Crystal; Symmetry; System; Theory; Remark; E_surf [J/m^2]
Co2Ni8Pt(001); C2/m, monoclinic; 5.4 Å thick layer; BEEF-vdW; doubtful: it includes the strain energy of another functional's geometry; 2.44
PbSeO4; P21/c; (001) surface, 3.5 Å film; r²SCAN; -; 0.30
CaGe2Rh2(100); I4/mmm, tetragonal; 8.2 Å thick layer; r²SCAN; -; 1.53
SrZn2Ge2; P4/nmm; (100) surface, 6.5 Å film; PET-OMat-S (machine-learned potential); -; 0.63
Ge2Ir2LaMg(10-10); P-3m1, trigonal; 15.0 Å thick layer; rMS-RPBEl; doubtful: it includes the strain energy of another functional's geometry; 1.53
AgCu5Zn4(110); P4/mmm, tetragonal; 6.2 Å thick layer; GGA-PBEsol; doubtful: the cells may differ in a second way, such as a distortion that only some of them made, so their differences needn't come from the stated change; 1.33
AgAuS2(010); C2/m, monoclinic; 5.4 Å thick layer; r²SCAN+SOC; doubtful: it includes the strain energy of another functional's geometry; 1.11
HfB; Cmcm; (100) surface, 10.5 Å film; PET-OMat-S (machine-learned potential); -; 2.74
SnZr2(001); Pnma, orthorhombic; 9.1 Å thick layer; r²SCAN+SOC; doubtful: it includes the strain energy of another functional's geometry; 1.76
Al2Ga3PSb4(11-20); R3m, rhombohedral; 4.2 Å thick layer; GGA-PBEsol; -; 0.47
MoNb2W8(100); C2/m, monoclinic; 15.6 Å thick layer; GGA-PBEsol; -; 3.60
Pd2P; Fm-3m; (110) surface, 10.0 Å film; r²SCAN; -; 0.90
Ca5GeZn4(110); P4/mmm, tetragonal; 5.1 Å thick layer; PET-OMat-S (machine-learned potential); -; 0.54
Al2CaCu2(100); P4/nmm, tetragonal; 4.1 Å thick layer; AM05; -; 1.31
FeGaIr(10-10); P-62m, hexagonal; 16.4 Å thick layer; GGA-PBEsol; -; 2.13
BaCaSn; Pnma; (010) surface, 10.5 Å film; MS1; doubtful: it includes the strain energy of another functional's geometry; 0.62